According to RPBE, MgZnO₂ in P4̄m2 (+1.2% biaxial strain in the (100) plane) has a calculated band gap of 1.90 eV. Measurements on Mg0.5Zn0.5O (alloy) find a band gap of 4.5 eV (film, metastable solid solution).

At the DFT (PBEsol) level, beta-Ge3N4 in P63/m (remark: doubtful) shows a hole mass (harmonic mean over directions) of 6.217 m_e.

At the DFT (PBE) level, Zn₂CdHgSe₄ in P4̄2m shows a calculated band gap of 0.24 eV.

At the DFT (PBEsol) level, Co4Ti3Al in Im-3m shows a formation energy of -0.49 eV/atom.

According to PBE+D3, CaGe₂ (calcium digermanide) in I4/mmm (remark: doubtful: it includes the strain energy of another functional's geometry) has an energy relative to the R-3m structure of 175.0 meV/atom.

At the WC level, Mn₂Fe₂PtNi₃ in Amm2 (-0.5% uniaxial strain along [100]) shows a density of states within about 0.2 eV of the Fermi level of 0.925 states/eV per atom, a spin polarisation near the Fermi level of -24.60 % and a largest spin moment on one atom of 3.056 μB.

At the DFT (LDA) level, W₄S₅Se₃ in P3m1 (-3% biaxial strain in the (0001) plane) shows a hole mass (harmonic mean over directions) of 1.430 m_e.

According to DFT (PBEsol), Mn₂CoPd in P4/mmm (+2% uniaxial strain along [001]) (remark: doubtful) has a density of states within about 0.2 eV of the Fermi level of 0.584 states/eV per atom.

At the DFT (PBE) level, InGa₃N₄ in Cm shows a volume of 13.0 Å³/atom.

At the LDA (VWN) level, FeAl₂ in Pmmm shows a magnetic moment of 0.00 μB/atom.

At the hybrid DFT (HSE06) level, SnZrO₃ in R3m (-1% biaxial strain in the (0001) plane) shows a calculated band gap of 3.70 eV.

According to DFT (PBEsol), Fe₅Co₃Ni₂ in P4/mmm has a density of states within about 0.2 eV of the Fermi level of 0.975 states/eV per atom, a spin polarisation near the Fermi level of -70.78 % and a largest spin moment on one atom of 2.741 μB.

At the DFT (r2SCAN) level, NiAs-type MoN in P63/mmc (+1.5% biaxial strain in the (11-20) plane) shows a lattice constant a of 2.878 Å, a lattice constant c of 5.760 Å, a density of 8.954 g/cm³, a mean distance to the nearest neighbour of 2.189 Å, a shortest distance from N to its first shell of neighbours of 2.189 Å and a longest distance from N to its first shell of neighbours of 2.195 Å. Experiment gives unstrained MoN (hexagonal) a density of 9.2 g/cm³ (298 K).

At the DFT (PBEsol) level, trigonal barium silicide in P3̄m1 (at 4 GPa) shows a density of states within about 0.2 eV of the Fermi level of 0.379 states/eV per atom and a mean Fermi velocity of 5.906 10⁵ m/s.

At the PET-OMAD-S (machine-learned potential) level, SiWO₅ in I4mm (at 1.5 GPa) shows a volume of 14.6 Å³/atom.

According to DFT (r2SCAN), KLiMoO₄ (potassium lithium molybdate) in Cm has a calculated smallest direct gap of 4.457 eV.